Calculated properties

Within PBEsol on HSE06 geometries, W on Hf's site next to a vacancy of O in HfZrO4 (space group Pc) (polar orthorhombic phase, Hf and Zr in alternate (001) planes, charge 0, spin 1, on the O site with 2 Hf and 2 Zr at a mean 2.19 Å, about C1 symmetry, nucleus: W with 6 O at 2.07 to 2.17 Å, part of the defect and with the most spin) is found to have a local spin population from Voronoi analysis of 1.413 electrons.
Cr_Si in zinc-blende Si0.5Ge0.5 (an ordered alloy, charge -1, spin 3/2, about C3v symmetry, nucleus: Si with 4 Ge at 2.37 to 2.41 Å, 3.87 Å from the atom with the most spin, mean of 3 alike) was studied in HSE06 (remark: may be spin-contaminated), where its local spin population from Voronoi analysis equals -0.003 electrons, its spin-up minus spin-down s occupation in the atom's PAW sphere equals 0.001 electrons and its spin-up minus spin-down p occupation in the atom's PAW sphere equals -0.004 electrons.
Within DD-PBE0 on HSE06 geometries, the (Te_Si + Ge_Si) complex in Si (charge +1, spin 1/2, about C3v symmetry, nucleus: Ge with 3 Si at 2.37 to 2.38 Å and 1 Te at 2.73 Å, part of the defect and with the most spin) (remark: probably depends on the cell's size; sensitive to the k-mesh) is found to have a local spin population from Voronoi analysis of 0.083 electrons.
Zr on C's site in C (space group Fd-3m) (charge -1, spin 1/2, about D2d symmetry, nucleus: C with 3 C at 1.48 to 1.49 Å and 1 Zr at 1.93 Å, 1.93 Å from the atom with the most spin, mean of 4 alike) was studied in r2SCAN on HSE06 geometries, where its local spin population from Voronoi analysis equals 0.024 electrons.
Within DD-PBE0 on HSE06 geometries, the (Sn_Ga + Fe_Ga) complex in monoclinic Ga2O3 (charge +1, spin 5/2, on the Ga site with 6 O at a mean 2.00 Å and the Ga site with 6 O at a mean 2.00 Å, about C1 symmetry, nucleus: Fe with 6 O at 1.93 to 2.18 Å, part of the defect and with the most spin) is found to have a local spin population from Voronoi analysis of 4.316 electrons.
The (Sr_Zr + Nb_Zr) complex in monoclinic ZrO2 (space group P21/c) (charge -2, spin 1/2, about C1 symmetry, nucleus: Nb with 7 O at 1.94 to 2.29 Å, part of the defect and with the most spin) was studied in HSE06, where its local spin population from Voronoi analysis equals 0.750 electrons, its spin-up minus spin-down s occupation in the atom's PAW sphere equals 0.005 electrons, its spin-up minus spin-down p occupation in the atom's PAW sphere equals 0.006 electrons and its d-orbital spin population in the atom's PAW sphere equals 0.731 electrons.
Within HSE06, Pt on Ti's site in tetragonal SrTiO3 (space group I4/mcm) (charge +1, spin 1/2, about C1 symmetry, nucleus: Pt with 6 O at 1.93 to 1.99 Å, part of the defect and with the most spin) (remark: some of the distortion may be the host's own) is found to have a local spin population from Voronoi analysis of 0.452 electrons, a spin-up minus spin-down s occupation in the atom's PAW sphere of 0.002 electrons, a spin-up minus spin-down p occupation in the atom's PAW sphere of 0.001 electrons and a d-orbital spin population in the atom's PAW sphere of 0.451 electrons.
Re on Ti's site in rutile TiO2 (space group P42/mnm) (charge 0, spin 3/2, about D2h symmetry, nucleus: O with 2 Ti at 1.95 Å and 1 Re at 2.00 Å, 2.0 Å from the atom with the most spin, mean of 4 alike) was studied in r2SCAN on HSE06 geometries, where its local spin population from Voronoi analysis equals 0.094 electrons.
Y_Hf in zircon-type HfSiO4 (charge 0, spin 1/2, about C1 symmetry, nucleus: Si with 4 O at 1.61 to 1.66 Å, 2.91 Å from the atom with the most spin) was studied in r2SCAN on HSE06 geometries (remark: the defect's images may have set the spin's place), where its local spin population from Voronoi analysis equals -0.004 electrons.
The (Cd_Ga + B_Ga) complex in GaN (charge 0, spin 1/2, about C1 symmetry, nucleus: Cd with 4 N at 2.14 to 2.35 Å, part of the defect, 2.35 Å from the atom with the most spin) was studied in r2SCAN on HSE06 geometries, where its local spin population from Voronoi analysis equals 0.036 electrons.
The (W_Hf + Mg_Hf) complex in monoclinic HfO2 (charge -2, spin 1, about C1 symmetry, nucleus: W with 7 O at 1.96 to 2.22 Å, part of the defect and with the most spin) was studied in r2SCAN on HSE06 geometries, where its local spin population from Voronoi analysis equals 1.454 electrons.
The (Ti_Si + Ga_Si) complex in 4H-SiC (4H polytype, charge 0, spin 1/2, on the hexagonal site of Si and the quasi-cubic site of Si, about Cs symmetry, nucleus: Si with 4 C at 1.85 to 1.90 Å, 1.85 Å from the atom with the most spin, mean of 2 alike) was studied in HSE06 (remark: probably depends on the cell's size), where its local spin population from Voronoi analysis equals 0.000 electrons, its spin-up minus spin-down s occupation in the atom's PAW sphere equals -0.002 electrons, its spin-up minus spin-down p occupation in the atom's PAW sphere equals -0.003 electrons and its d-orbital spin population in the atom's PAW sphere equals 0.004 electrons.
Tc_Al in alpha-Al2O3 (space group R-3c) (charge +1, spin 3/2, about C3 symmetry, nucleus: Tc with 6 O at 1.96 to 2.00 Å, part of the defect and with the most spin) was studied in PBEsol on HSE06 geometries, where its local spin population from Voronoi analysis equals 2.222 electrons.
Interstitial Rh in β-Si3N4 (space group P63/m) (charge +2, spin 1/2, about Ci symmetry, nucleus: Si with 4 N at 1.70 to 1.78 Å, 2.84 Å from the atom with the most spin, mean of 2 alike) was studied in PBEsol on HSE06 geometries, where its local spin population from Voronoi analysis equals 0.000 electrons.
Within r2SCAN on HSE06 geometries, the (V_Mg + Ti_Mg) complex in MgO (charge +1, spin 1/2, about Cs symmetry, nucleus: Ti with 6 O at 1.87 to 2.11 Å, part of the defect, 4.57 Å from the atom with the most spin) (remark: HSE06, which gave the structure, may spread the hole too far) is found to have a local spin population from Voronoi analysis of -0.001 electrons.
Within r2SCAN on HSE06 geometries, the (V_As + B_Ga) complex in GaAs (charge 0, spin 1/2, about Cs symmetry, nucleus: Ga with 4 As at 2.45 to 2.47 Å, 3.63 Å from the atom with the most spin, mean of 3 alike) (remark: this charge is never the stable one) is found to have a local spin population from Voronoi analysis of 0.040 electrons.
Hg_Sn in tetragonal rutile SnO2 (charge 0, spin 1, about D2h symmetry, nucleus: Sn with 6 O at 2.05 to 2.07 Å, 3.75 Å from the atom with the most spin, mean of 4 alike) was studied in PBEsol on HSE06 geometries, where its local spin population from Voronoi analysis equals 0.001 electrons.
Within r2SCAN on HSE06 geometries, Ti_Y in bixbyite Y2O3 (charge 0, spin 1/2, on the Y site with 6 O at a mean 2.28 Å, about S6 symmetry, nucleus: Ti with 6 O at 2.14 to 2.16 Å, part of the defect and with the most spin) is found to have a local spin population from Voronoi analysis of 0.901 electrons.
Au_Ga in GaP (charge -1, spin 1/2, about Cs symmetry, nucleus: Au with 4 P at 2.40 to 2.42 Å, part of the defect, 2.42 Å from the atom with the most spin) was studied in DD-PBE0 on HSE06 geometries, where its local spin population from Voronoi analysis equals 0.213 electrons.
The (S_Ge + Bi_Ge) complex in Ge (at the measured lattice, charge 0, spin 1/2, about Cs symmetry, nucleus: Ge with 4 Ge at 2.45 Å, 4.0 Å from the atom with the most spin, mean of 2 alike) was studied in HSE06 (remark: this charge is never the stable one; sensitive to the k-mesh), where its local spin population from Voronoi analysis equals 0.040 electrons, its spin-up minus spin-down s occupation in the atom's PAW sphere equals 0.007 electrons, its spin-up minus spin-down p occupation in the atom's PAW sphere equals 0.014 electrons and its d-orbital spin population in the atom's PAW sphere equals 0.002 electrons.
A vacancy of O next to interstitial H in hexagonal La2O3 (space group P-3m1) (charge -3, spin 1, on the O site with 4 La at a mean 2.39 Å, about C3v symmetry, nucleus: La with 7 O at 2.34 to 2.76 Å, 4.02 Å from the atom with the most spin, mean of 6 alike) was studied in HSE06 (remark: not fully relaxed), where its local spin population from Voronoi analysis equals 0.003 electrons, its d-orbital spin population in the atom's PAW sphere equals 0.002 electrons and its f-electron spin density integrated over the atomic PAW sphere equals 0.001 electrons.
Within PBEsol on HSE06 geometries, the (V_P + Mg_In) complex in InP (charge +1, spin 1/2, about C3v symmetry, nucleus: P with 4 In at 2.55 to 2.56 Å, 6.29 Å from the atom with the most spin, mean of 3 alike) (remark: this charge is never the stable one) is found to have a local spin population from Voronoi analysis of 0.009 electrons.
Within r2SCAN on HSE06 geometries, vanadium (V, which isn't a vacancy) on Si's site in Si2N2O (space group Cmc21) (charge -1, spin 1, about C1 symmetry, nucleus: Si with 1 O at 1.64 Å and 3 N at 1.67 to 1.74 Å, 3.0 Å from the atom with the most spin, mean of 2 alike) is found to have a local spin population from Voronoi analysis of 0.010 electrons.
The (Hf_Al + Ge_Al) complex in AlN (charge -1, spin 1/2, about Cs symmetry, nucleus: Al with 4 N at 1.86 to 1.90 Å, 3.33 Å from the atom with the most spin, mean of 2 alike) was studied in HSE06, where its local spin population from Voronoi analysis equals 0.007 electrons, its spin-up minus spin-down s occupation in the atom's PAW sphere equals 0.003 electrons, its spin-up minus spin-down p occupation in the atom's PAW sphere equals 0.003 electrons and its d-orbital spin population in the atom's PAW sphere equals 0.001 electrons.